HfSiO<sub>4</sub> (I4<sub>1</sub>/amd), F<sub>O</sub>–Si<sub>Hf</sub> pair, charge 0, spin 1/2, about C1 symmetry, nucleus: F with 1 Si at 1.62 Å and 1 Hf at 2.43 Å, part of the defect, 2.78 Å from the atom with the most spin by PBEsol on HSE06 geometries → net spin within the atom's Voronoi cell 0.039 electrons